First-principles data

PbSnS2 [Amm2] / r2SCAN+rVV10 / cell volume per atom: 24.7 A^3/atom